Simulation summary

Formula  Symmetry  Theory  Remark  ΔH_mix relative to ZrSiSe (P4/nmm) and HfSiSe (P4/nmm) [meV per atom]
HfZrSi2Se2  Imma  DFT-LDA  doubtful: it includes the strain energy of another functional's geometry  -0.618
ordered Hf0.75Zr0.25SiSe  I4mm, #107  DFT (PBE)  doubtful: it includes the strain energy of another functional's geometry  -1.348